DFT results

- monoclinic N (C2/c, #15), -1% axial strain in the [001] direction: rev-vdW-DF2 mean transverse strain 0.411 %
- 3R-AgInO2, +1.2% axial strain in the [1-100] direction: HSE mean transverse strain -0.292 %
- rhombohedral In5NP4 (R3m, #160), -1.5% axial strain in the [0001] direction: r²SCAN mean transverse strain 0.387 %
- rhombohedral Ta4Mo (R-3m, #166), +2.25% axial strain in the [11-20] direction: r²SCAN mean transverse strain -0.757 %
- S (P3221), +0.75% uniaxial strain along [0001]: HSE06+D3 mean transverse strain -0.112 %
- MgHgGe2As4 (I-4), -1.2% uniaxial strain along [001]: r²SCAN mean transverse strain 0.422 %
- tetragonal IrO2 (P42/mnm, #136), +1.5% axial strain in the [001] direction: r²SCAN mean transverse strain -0.486 %
- rhombohedral ordered Ge0.5Si5.5C (R3m, #160), -2.4% axial strain in the [0001] direction: r²SCAN mean transverse strain 0.533 %
- rhombohedral RbScTe2 (R-3m, #166), -1% axial strain in the [1-100] direction: r²SCAN mean transverse strain 0.261 %
- 1T-TaSe2 (P-3m1), -0.8% uniaxial strain along [11-20]: r2SCAN+D3(BJ) mean transverse strain 0.164 %
- AuIrS2 (R-3m), +1% uniaxial strain along [0001]: HSE mean transverse strain -0.366 %
- omega-phase Ti, -1.2% axial strain in the [1-100] direction: r²SCAN mean transverse strain 0.291 %
- trigonal GaAlNP (P3m1, #156), +4.5% axial strain in the [0001] direction: r²SCAN mean transverse strain -0.930 %
- trigonal SrRuTeO6 (P312, #149), -0.8% axial strain in the [0001] direction: HSE mean transverse strain 0.121 %
- tetragonal SiS2, +0.75% axial strain in the [110] direction: r²SCAN mean transverse strain -0.172 %
- ζ′-Au5Sn, +0.75% axial strain in the [0001] direction: r²SCAN mean transverse strain -0.280 %
- tetragonal NaAg4Cl5 (I4/mmm, #139), +0.75% axial strain in the [001] direction: HSE mean transverse strain -0.275 %
- rhombohedral ordered Sn0.2Ge0.8 (R3m, #160), +0.8% axial strain in the [0001] direction: r²SCAN mean transverse strain -0.133 %
- tetragonal ordered Ge0.25Si0.75C (P-4m2, #115), +3% axial strain in the [001] direction: r²SCAN mean transverse strain -0.679 %
- Na2PdC2 (P-3m1), -2.4% uniaxial strain along [0001]: HSE mean transverse strain 0.511 %
- MgCdZn2S4 (I-42m), +1.5% uniaxial strain along [110]: r²SCAN mean transverse strain -0.468 %
- CdI2-type HfS2, -1.5% axial strain in the [11-20] direction: r2SCAN+D3(BJ) mean transverse strain 0.261 %
- tetragonal ordered ZnS0.25Se0.75 (I-42m, #121), -1% axial strain in the [001] direction: r²SCAN mean transverse strain 0.374 %
- trigonal Cu2Ga3 (P-3m1, #164), +2.25% axial strain in the [0001] direction: r²SCAN mean transverse strain -0.686 %